DFT results

| Crystal | Case | Functional | Rh-I distance (additional bond between the two reactants) [Å] | Rh-I Mayer bond order (additional bond between the two reactants) | Total Hirshfeld charge on the first reactant's atoms [e] |
|---|---|---|---|---|---|
| precursor complex in the gas-phase ligand metathesis of RhCl3 with SiH2I2 giving RhCl2I and SiH2ClI | in the singlet electronic state | ωB97X-D3(BJ) | 2.71 | 0.49 | -0.43 |